## L10 PtPd, at a (001) biaxial strain of -0.5%
DFT (PBEsol) results
remark: doubtful
electronic density of states near the Fermi level (within about 0.4 eV): 1.525 states/eV per atom

## ThMn2Ge2 [I4/mmm, No. 139]
DFT (PBEsol) results
electronic density of states near the Fermi level (within about 0.2 eV): 0.521 states/eV per atom
spin polarization ratio near the Fermi energy: -5.49 %
isotropic shear modulus μ (Hill approximation): 67.18 GPa
aggregate Young's modulus Y (VRH): 174.7 GPa
single-crystal elastic constant C11: 201.6 GPa
single-crystal elastic constant C12: 151.1 GPa

## SrNi2As2 [I4/mmm, No. 139], neutral vacancy on the As sublattice, +3% biaxial strain in the (001) plane of the ordered structure, 25-atom supercell, referenced to the pure elements
DFT (r2SCAN) results
remark: doubtful: it includes the strain energy of another functional's geometry
defect formation enthalpy ΔH_f: 1.62 eV

## theta-aluminum(III) oxide(001) surface, slab thickness = 21.9 Å
r2SCAN+D4 results
E_vac − E_VBM: 6.89 eV

## CoPdSi2(010) surface [P2_1/m, No. 11], slab thickness = 9.9 Å
DFT (PBE) results
calculated band-gap energy: 0.00 eV

## NbSiC2(11-20) surface [R3m, No. 160], slab thickness = 9.6 Å
DFT (PBE) results
electronic density of states near the Fermi level (within about 0.2 eV): 0.327 states/eV per atom

## Ba2Pb2ZrNb3O12 [I4mm, No. 107]
DFT (PBEsol) results
density: 7.620 g cm⁻³
average nearest-neighbor distance: 2.194 Å
lattice parameter a: 5.778 Å
cell parameter along the c axis: 16.33 Å
average distance from Nb to its 6 nearest neighbors: 2.029 Å
average distance from Zr to its 6 nearest neighbors: 2.084 Å

## TiGeO4(010) surface [Cmmm, No. 65], slab thickness = 16.3 Å
hybrid DFT (HSE06) results
E_vac − E_VBM: 8.74 eV